First-principles data

Within PET-OMAD-S (machine-learned potential), orthorhombic HfTiN in Cmmm, orthorhombic is found to have a bulk modulus B of 194 GPa.
Cd5S3SeTe in R3m was studied in Stillinger-Weber (force field), where its bulk modulus B equals 55 GPa.
Within SevenNet-0 (machine-learned potential), monoclinic SnGe2O6 in C2, monoclinic is found to have a bulk modulus B of 29 GPa.
tetragonal CdInGaSe4 in I-4, tetragonal was studied in DFT-PBE, where its bulk modulus B equals 28 GPa.
tetragonal Sc2PBr3 in P4/mmm, tetragonal was studied in DFT-PBE, where its bulk modulus B equals 54 GPa.
Within SevenNet-l3i5 (machine-learned potential), orthorhombic IrRu3Rh6Ni2Al12 in Fmm2, orthorhombic is found to have a bulk modulus B of 201 GPa.
Within PET-OMat-S (machine-learned potential), rhombohedral Ti3NiO6 in R3, rhombohedral is found to have a bulk modulus B of 198 GPa.
Within PET-MAD-S 1.6 (machine-learned potential), rhombohedral Zn5SeTe4 in R3m, rhombohedral is found to have a bulk modulus B of 49 GPa.
hexagonal WN2 (tungsten dinitride) in P-6m2, hexagonal was studied in DFT-PBE, where its bulk modulus B equals 352 GPa.
tetragonal TiTaRu2 in P4/mmm, tetragonal was studied in DFT-PBEsol, where its bulk modulus B equals 253 GPa.
monoclinic Ba2Mg3Zr2Co2 in P2/m, monoclinic was studied in PET-OMat-S (machine-learned potential), where its bulk modulus B equals 37 GPa.
Within DFT-PBEsol, cubic KNa3H4 in Pm-3m, cubic is found to have a bulk modulus B of 21 GPa.